DFT results

orthorhombic U2TlSe6 in Immm / DFT-r2SCAN / net magnetic moment: 0.47 μB/atom
FeIr3Ga2 in P4/mmm, +2% biaxial strain in the (110) plane, other dimensions held / DFT-PBEsol / net magnetic moment: 0.67 μB/atom
FeCo4Pt6Ni in Pmm2 / HSEsol / net magnetic moment: 1.26 μB/atom
orthorhombic FeNi5 in Pmmm, shear strain of +1.12% between the [001] and [010] directions / DFT-PBEsol / net magnetic moment: 0.95 μB/atom
tetragonal Bi2RuFeO6 in P4/mmm, under 20 GPa / PBEsol+SOC / net magnetic moment: 0.50 μB/atom
orthorhombic LaFeO3 in Imma, +0.8% (001) biaxial strain / DFT-r2SCAN / net magnetic moment: 0.99 μB/atom; vs measured: unstrained LaFeO3 (orthorhombic perovskite, Pnma): saturation moment per atom 0.0088 μB (single crystal, in a saturating field, weak ferromagnetic moment of canted antiferromagnet)
tetragonal Co5Pt4 in I4/mmm / DFT-r2SCAN / net magnetic moment: 1.27 μB/atom
monoclinic NiAg2CuO4 in P2/m, -0.5% (001) biaxial strain / DFT-PBEsol / net magnetic moment: 0.10 μB/atom
rhombohedral Cu2Cr3TaS8 in R-3m / DFT-PBEsol (remark: not the ground state) / net magnetic moment: 0.59 μB/atom
rhombohedral CdMoF6 in R-3 / AK13 / net magnetic moment: 0.25 μB/atom
monoclinic KNaMnCl6 in C2, up-up-down spin configuration / DFT-r2SCAN / net magnetic moment: 0.11 μB/atom
monoclinic FeAg2ZnO4 in P2/m, 120° spin spiral / AM05 / net magnetic moment: 0.00 μB/atom
trigonal Ta2W3Co4 in P-3m1, lattice parameters set to Ta2W3Mo4 values / DFT-r2SCAN / net magnetic moment: 0.88 μB/atom
tetragonal FeCo3Al2 in P4/mmm, uniaxial strain ε = +1% along [001] / DFT-PBEsol / net magnetic moment: 0.85 μB/atom
rhombohedral EuNi4Sb2 in R-3m / DFT-HSE06 / net magnetic moment: 1.30 μB/atom
monoclinic TiWCoCu in Pm / DFT-PBEsol / net magnetic moment: 0.03 μB/atom
orthorhombic Fe4Pt3Mn in Pmmm / DFT-PBEsol / net magnetic moment: 1.90 μB/atom
hexagonal Mn3SnGe2 in P6/mmm / PBEsol+SOC / net magnetic moment: 0.94 μB/atom
monoclinic BaCaMn4P4 in Pm / DFT-PBEsol (remark: doubtful) / net magnetic moment: 0.18 μB/atom
tetragonal CrCoPt2 in P4/mmm / r2SCAN+SOC (remark: doubtful: the cells may be in different spin or electronic states, so their differences needn't come from the stated change) / net magnetic moment: 1.18 μB/atom
cubic MgMnCoPt in F-43m / DFT-r2SCAN / net magnetic moment: 1.30 μB/atom
cubic CrFe3S4 in P-43m / DFT-r2SCAN (remark: doubtful: the cells may be in different spin or electronic states, so their differences needn't come from the stated change) / net magnetic moment: 1.00 μB/atom
orthorhombic MoAu5 in Cmmm, lattice parameters set to MoRh5 values / optB86b-vdW / net magnetic moment: 0.14 μB/atom
tetragonal NiO in I4/m, lattice parameters set to SnO values / r2SCAN+rVV10 / net magnetic moment: 0.98 μB/atom